First-principles data

ScVNO in R3m by PBEsol (remark: doubtful; without LO-TO splitting) => top zone-centre optical mode 631 1/cm
AlInGaAs3 in Cc, no. 9 by HSE06 => calculated band gap Eg 1.5 eV
BaAgBi in P6_3/mmc, no. 194, neutral H interstitial (H_i), cell size N_atoms = 24 by r²SCAN (remark: doubtful: the moment doesn't fit the electron count, so bands are partly filled on this k-mesh) => calculated electronic gap between occupied and empty levels 0.000 eV
LaPd2Ge2 in I4/mmm, no. 139, Zr-on-La substitution (ZrLa), 1 in every 5 substituted by PBE => energy of substitution 1.6 eV